Calculated properties

PBEsol run on SrIr2In2 in Fmmm finished: average DOS within approximately ±0.4 eV of the Fermi level = 0.518 states/eV per atom
PBEsol run on NiSi, slab cut parallel to the (001) plane, about 8 Å thick finished: WF = 4.46 eV
PET-MAD-S 1.6 (machine-learned potential) run on tetragonal Na2FrAsS4 in #121, (100) slab, 7.2 Å film finished: surface energy γ = 0.26 J/m2
HSEsol run on tetragonal NiRuW2 in #123, iridium dopant on a ruthenium site, 1 in 8 finished: average DOS within approximately ±0.4 eV of the Fermi level = 0.403 states/eV per atom
LDA run on tetragonal TiZrSi in #139 finished: calculated energy gap = 0.00 eV
PBEsol+DMFT run on TiMn2Ga3, (100) film, about 8 Å thick ({110} on the underlying tetragonal axes) finished: largest long-lived d-shell local moment in the paramagnetic state = 3.150 Bohr magnetons, largest unscreened (instantaneous) d-shell local moment = 3.390 Bohr magnetons
r²SCAN run on Sr2NF, (001) film, about 13 Å thick, with Cl for the outermost F finished: electron affinity χ = 1.78 eV
r2SCAN+SOC run on rhombohedral GaPt6Ba2Ge in #166, rubidium dopant on a barium site, 1 in 6 (remark: doubtful: it includes the strain energy of another functional's geometry) finished: substitution energy = 1.98 eV